formula, space group, system, method, remark, result, experiment
NiAu2Zn3, "P4/mmm, tetragonal", -, r2SCAN+rVV10, -, volume 14.1 Å³/atom, -
RhNiCu2, I-4m2, -, DFT-LDA, -, theoretical band gap 0.00 eV, -
Hf2Ni2Ga, -, "(101)-oriented film, about 12 Å thick (on the ordered crystal's own axes), with Fe for the outermost Ni", GGA-PBEsol, -, theoretical band gap 0.00 eV, -
Ba2Nb5O9, "P4/mmm, tetragonal", "substitutional Rb on the Ba site (RbBa), 1 in 4", PBEsol+DMFT, -, largest lasting moment of a d shell in the paramagnet 0.141 μB; largest instantaneous moment of a d shell 1.547 μB, -
B-ditantalum pentoxide, -, "substitutional Au on the Ta site (AuTa), 1 in 12", HSE, -, theoretical widest gap near the Fermi level 2.646 eV; theoretical gap between filled and empty levels 2.646 eV, undoped Ta2O5 (phase not stated): band gap = 4.2 eV (300 K)
CrIr3, Pm-3m, "(111) surface, 8.7 Å film", GGA-PBEsol, -, density of states within about 0.2 eV of the Fermi level 1.097 states/eV per atom; spin polarisation near the Fermi level 15.88 %; largest spin moment on one atom 1.698 μB, -
Ba2HfSe4, "P21/m, monoclinic", "neutral interstitial Li atom (Li_i), 28-atom cell", r²SCAN, -, largest shift of a host atom 0.277 Å, -
Nb2Si3C5, "P3m1, trigonal", -, GGA-PBEsol, -, bulk modulus 205 GPa, -
Ti3Sn, "I4/mmm, tetragonal", "substitutional vanadium on the Ti site (site 1 of 2), 1 in 27", GGA-PBEsol, -, substitution energy 0.67 eV, -
Ba4Zn2In, "R-3m, rhombohedral", "(10-11) surface, 14.6 Å film", HSE, -, density of states within about 0.2 eV of the Fermi level 0.764 states/eV per atom, -
Sn2Ge3SiN8, "R3m, rhombohedral", "neutral interstitial H atom (H_i), 28-atom cell, from the pure elements", vdW-DF2, doubtful: it includes the strain energy of another functional's geometry, defect formation energy 1.85 eV, -
Zn3Ta2O8, "C2/c, monoclinic", "substitutional Sb on the Zn site (SbZn) (site 2 of 2), 1 in 6", r2SCAN+D3(BJ)-ATM, -, net spin moment of the cell 1 μB; largest spin moment on one atom 0.151 μB, -